At the DFT (r2SCAN) level, interstitial Au in cubic Sc2O3 [Ia-3] (remark: the spin is unsure; a lower state may be missing) shows an on-site magnetic moment of Au in the +2 charge state, integrated over the PAW sphere of 0.39 μ_B.